We ran LAK on r2SCAN geometries on SiGe (F-43m) with In on 6.25% of the Si sites (1.5×10²¹ cm⁻³) (ordered alloy, periodic array of neutral dopants, at the undoped r2SCAN lattice, no spin-orbit coupling) (remark: not checked against measurements) and found that its height of the L valley above the bottom of the conduction band in the pure host is 0.450 eV.
We ran DFT-r2SCAN on bcc Mo(100) with one adsorbed Ti atom per cell (159 Å² surface cell) (remark: the bare face reconstructs in this cell) and found that its mean Mo-Ti bond length at the interface with the substrate, added-atom bonds only is 2.67 angstrom.
We ran DFT-HSE06 on polar orthorhombic (Pca21) ZrO2 with Ce on 12.5% of the cation sites, with the dopants clustered on neighbouring sites (stress-free, Zr28Ce4O64 cell) (remark: not checked against measurements) and found that its calculated bandgap (counting any defect levels) is 3.99 eV.
When the reaction PH3(g) → PH2* + H* (dissociative adsorption) at the two atoms of one dimer (bare Ge and bare Ge) on clean Si0.5Ge0.5(001)-2×1, strained to the lattice of Si (−2.0%) (2.36 nm² cell) is calculated with RPBE//r2SCAN+rVV10 (remark: r2SCAN+rVV10 missed its lab check on barriers; one random arrangement of the alloy), the relative energy of the transition state (zero = separated reactants) is 0.54 eV and the reverse reaction barrier is 1.34 eV.
When gaseous Sb(OEt)2 (name: diethoxoantimony) is calculated with ωB97M-V without VV10//ωB97X-D3(BJ) (remark: not checked against measurements), the static electronic polarizability (αxx + αyy + αzz)/3 is 15.0 Å^3.
When gaseous GeMe3(vinyl)⁺ (doublet, cation of: trimethyl(vinyl)germane) is calculated with ωB97X-D3(BJ), the maximum Hirshfeld α − β electron population of any one Me ligand is 0.15 and the Hirshfeld spin population of the vinyl group is 0.76.
When ZnO:Al (P63mc, [Al] = 2.6×10²¹ cm⁻³, 6.25% of Zn sites) (without spin-orbit coupling, periodic arrangement of neutral dopant atoms, undoped bulk r2SCAN cell dimensions) is calculated with HSE06 on r2SCAN geometries (remark: not checked against measurements), the Fermi energy referenced to the CBM (RBA, dopant-free host, same electron density) is 1.760 eV and the DOS at the Fermi level in the rigid-band approximation (undoped host, same electron density) is 3.1e+21 per eV per cm³.
We ran r2SCAN+rVV10 on the ligand transfer F* + Al(CH3)3 → CH3* + AlF(CH3)2, which hands CH3 to a top Ga atom (originally bonded to 3 F and 2 O) on fluorinated β-Ga2O3(010), with 11.6 F per nm² (1.37 nm² cell) (remark: a ligand has nearly transferred in the adsorbed state; the saddle may be that of another motion; the surface is metastable, as it has a lower form) and found that its ZPE correction to the activation energy from the adsorbed state is 0.04 eV.